The (110) surface of Ti5Ru4Rh [P4/mmm] (4.3 Å film) was studied in DFT-PBEsol, where its work function Φ equals 4.4 eV.
Within DFT-r2SCAN, CsLaSnF₆ [P321] (remark: doubtful) is found to have a directionally averaged hole effective mass (harmonic mean) of 3.003 m₀.
Ti₂VSi₂Ge [Cmmm] was studied in DFT-r2SCAN, where its cell volume per atom equals 14 Å^3/atom.
A substitutional Se impurity at the As site (next to 2 Ga and 2 In) in InGa₃PAs₃ [P1] (substitution level 1/12) was studied in DFT-PBEsol (remark: doubtful), where its energy of substitution equals 0.0 eV.
A neutral In monovacancy in AuInSn [P6₃mc] (vs. pure elements, 24 atoms/cell) was studied in DFT-PBEsol, where its formation energy equals 0.6 eV.
A substitutional As impurity at the C site in RbC₂O₂ [P1̄] (substitution level 1/12) was studied in SOGGA11, where its net spin magnetic moment per cell equals 1 Bohr magnetons and its maximum spin magnetic moment on a single atom equals 0.140 Bohr magnetons.
Within PET-MAD-S 1.6 (machine-learned potential), a (101)-oriented CaPd₂Au₄ surface [I4/mmm] (thickness t = 12.7 Å) is found to have a surface energy per unit area of 1.1 J/m2.
VCoAs [Pnma] was studied in OFR2, where its magnetization M equals 0.3 Bohr magnetons per atom.
A substitutional I impurity at the S site (next to 4 Cd) in Cd₃HgS₄ [P4̄m2] (substitution level 1/16) was studied in MS1, where its computed maximum gap around the Fermi energy equals 0.920 eV and its computed energy of the lowest unoccupied state relative to the highest occupied state equals 0.000 eV.
Within DFT-PBEsol, a (100)-oriented YIr₃ surface [C2/m] (thickness t = 4.3 Å) is found to have a surface energy per unit area of 2.2 J/m2.
Within DFT-r2SCAN, the (11-20) surface of Y2SnN [R-3m] (5.2 Å film) is found to have a surface energy per unit area of 1.3 J/m2.
Zn₃STe₂ [Cc] was studied in Stillinger-Weber (force field), where its shear modulus (VRH average) equals 31.97 GPa, its E_Hill equals 85.14 GPa, its max. Γ phonon freq. (computed cell) equals 426.4 cm-1, its Poisson's ratio from the Hill-averaged bulk and shear moduli equals 0.332, its isotropic aggregate VP equals 4.912 km s⁻¹ and its vt (polycrystal) equals 2.465 km s⁻¹.